DFT results

## Cl substituting for Co at the coincidence interface of Si-terminated CoSi2(111) with bcc Ta(110), area per solute 1.22 nm², surface cell ratio 5:8, relative rotation 24.7°, residual Ta strain 0.5% / -1.5%
GGA-PBEsol results
remark: not checked against measurements; an idealized interface, with no sites tried inside the Ta; the solute relaxes over 1 Å off that site
segregation energy from a substitutional site in bulk CoSi2 (negative if bound) (most stable site): -0.80 eV

## Mn replacing Si at the coincidence-lattice interface between Si-terminated CoSi2(111) and N-terminated TaN(0001) in the WC structure, substitutional on Si (0.5 Å from the interface plane, one solute per 0.86 nm²), 7:12 commensurate cells, misorientation 10.9°, TaN strains -2.2% and -2.2%
r²SCAN results
remark: not checked against measurements; an idealized interface, with no sites tried inside the TaN; a lower structure may exist; the clean interface may be only metastable
segregation energy from a substitutional site in bulk CoSi2 (negative if bound): -0.55 eV

## Al on a Si site at the Si-terminated CoSi2(111)/N-terminated wurtzite AlN(000-1) coincidence interface, substitutional on Si (2.4 Å from the interface plane, one solute per 1.10 nm²), 9:13 commensurate cells, misorientation 13.9°, AlN strains 0.7% and 0.7%
r²SCAN results
remark: not checked against measurements; an idealized interface, with no sites tried inside the AlN
segregation energy from a substitutional site in bulk CoSi2 (negative if bound): -0.47 eV

## Cl_Si at the Σ11 (113)[1-10] symmetric tilt grain boundary in CaF2-type CoSi2, solute on the Si site 1.1 Å away from the interface plane, boundary area of 0.94 nm² per solute atom
r²SCAN results
remark: not checked against measurements; may not be fully relaxed
segregation energy from a substitutional site in bulk CoSi2 (negative if bound): -0.98 eV